crystal  symmetry  method  shear modulus of elasticity [GPa]  modulus of elasticity [GPa]
O3-Na3Ni2O6Sb  -  r2SCAN+U  75  187
KO2Sb  C2/c, No. 15  r2SCAN+rVV10  21  52